Calculated properties

Crystal  Space group  Method  Remark  Highest-frequency Γ mode without LO–TO splitting [cm⁻¹]
monoclinic Fe<sub>7</sub>Sn<sub>7</sub>F<sub>34</sub>  C2/m, monoclinic  MACE-MPA-0 (machine-learned potential)  not the ground state; without LO-TO splitting  562
orthorhombic Zr<sub>3</sub>Bi<sub>2</sub>Sb  Cmcm, orthorhombic  DFT-PBEsol  without LO-TO splitting  207